First-principles data

Task: estimate the r²SCAN result for Ni2TiIrO6 (space group R3).
Answer: theoretical energy band gap 0.00 eV

Q: What does r²SCAN give for CoIr (space group P4/mmm)?
A: The magnetization μ_0M (r2SCAN) is 0.00 T.

Q: What does a fit to the RPA's screening (on r²SCAN's bands) give for Li5ZnSnSb (space group R3m)?
A: The screening wavenumber is 1.14 Å⁻¹.

Q: What does HSE give for Ho2S3 (space group R-3) (remark: 4f levels left out)?
A: The theoretical energy band gap is 3.17 eV.
In experiments on Ho2S3 (monoclinic, P21/m), the band gap is 2.58 eV.

Q: What does the Bethe-Salpeter equation (on r²SCAN's bands) give for WOCl3 (space group P-421m) (gap: HSE06)?
A: The BSE binding energy of the lowest singlet exciton is 0.755 eV and the singlet–triplet exchange splitting of the lowest exciton is 200.8 meV.

Q: What does GGA-PBE give for KPrTe4 (space group P4/nbm)?
A: The enthalpy of formation is -0.96 eV/atom.

Task: estimate the r²SCAN+rVV10 result for Cs2HgSiTe4 (space group I-42m).
Answer: net magnetization 0.00 μ_B/atom

Q: What does GGA-PBE give for SrYbSn (space group Pnma)?
A: The net magnetization is 0.00 μ_B/atom.

Task: estimate the r²SCAN result for PtGa (space group P213).
Answer: volume 14.9 Å³/atom

Task: estimate the GGA-PBE result for Nb3V3RhGa (space group R3).
Answer: net magnetization 0.00 μ_B/atom

Task: estimate the r²SCAN result for NaRuO3 (space group Pnma).
Answer: largest local moment 1.29 Bohr magnetons, J_s 0.00 T and lowest energy among non-FM spin configurations, referenced to FM -152 meV per magnetic atom

Q: What does r²SCAN+U fit to orders, Monte Carlo give for Cr2OCl2 (space group Fddd)?
A: The T_N (fit to magnetic configurations) is 160 K.

Q: What does r²SCAN+rVV10 give for Ti2NCl2 (space group P-3m1)?
A: The enthalpy of formation is -1.97 eV/atom.

Q: What does r²SCAN give for rhombohedral CrCl3 (space group R-3) (bands: r2scan)?
A: The frontier d-band width W is 0.67 eV, the maximum hopping amplitude t_max of the frontier d bands is 0.137 eV and the spread in frontier d-orbital energies ε_d is 0.02 eV.

Q: What does r²SCAN give for K4MgZnSn2 (space group Pmma)?
A: The enthalpy of formation is -0.20 eV/atom.

Task: estimate the GGA-PBE result for Zr2SiB2 (space group P-6m2).
Answer: net magnetization 0.00 μ_B/atom